Computed values

| Crystal | System | Theory | Remark | Energy of the conduction-band valley on the K→H line at 0.25 of its length relative to the CB minimum, undoped host [eV] | Change upon doping in the energy offset from the CBM of the conduction valley at fractional position 0.25 on the path from K to H [eV] | Depth of the valence valley at K below the valence band edge in the undoped host [eV] | Doping-induced change in the energy separation between the valence band maximum and the valence valley at K [eV] |
|---|---|---|---|---|---|---|---|
| I-doped 2H-MoSe2 (P63/mmc) with 1% of Se sites substituted (3.2×10²⁰ cm⁻³) | neutral dopants periodically arranged in the layered bulk, cell fixed to the undoped r2SCAN+rVV10 one, spin-orbit interaction omitted | r²SCAN on r²SCAN+rVV10 geometries | not checked against measurements | 0.179 | 0.066 | 0.323 | -0.008 |
| Cl-doped 2H-WSe2 (P63/mmc) with 2.08% of Se sites substituted (6.7×10²⁰ cm⁻³) | neutral dopants periodically arranged in the layered bulk, cell fixed to the undoped r2SCAN+rVV10 one, spin-orbit interaction omitted | LAK on r²SCAN+rVV10 geometries | not checked against measurements | 0.262 | 0.053 | 0.222 | -0.001 |